Computed values

thermal ALD of CuAl2 on Al/Cu-terminated θ-CuAl2(101) from [Cu(Me-amd)]2, then AlI3, then H2, doses: 10 Pa for 2 s then 100 Pa for 10 s then 100 Pa for 10 s, with 5 s purges, Me-amd: N,N'-dimethylacetamidinate by a mean-field microkinetic model on optB88-vdW//rev-vdW-DF2 (worse than guessing on published processes) (remark: this model missed its lab check; growth from the precursor alone may be false; the precursor already loosens a ligand as it lands; the model has no sink for the precursor's carbon, so any that stays limits growth; saturation is unsure, as dense layers rebuild the surface; unlimited, CVD-like growth from an endless supply of gas, off the film's composition) => net growth per cycle of aluminum at a deposition temperature of 400 °C 0.00 atoms/nm², net growth per cycle of copper at a deposition temperature of 400 °C 0.79 atoms/nm²
polar orthorhombic (Pca21) ZrO2 with Ce on 6.25% of the cation sites, clamped to the polar phase's (111) plane at +1% biaxial strain, in its own lowest orientation, one quasi-random Zr30Ce2O64 cell by r2SCAN+rVV10 (remark: not checked against measurements) => computed electronic band gap (counting any defect levels) 2.33 eV
gas-phase dissociation Mo(CO)₄(py) → Mo(CO)₄ + pyridine, py: pyridine by ωB97M-V//ωB97X-D3(BJ) (remark: not checked against measurements) => 0 K bond dissociation energy 1.38 eV
Si dangling bond back-bonded to three O atoms near the SiO$_{2}$/Si(110) interface, 4.3 Å into the amorphous SiO2 from interface 2, total charge 0, reaction: Si-H + H2O → Si-OH + H2 by HISS (remark: one path at one site in one model; may include a change elsewhere in the stack; not checked against measurements) => reverse barrier 2.30 eV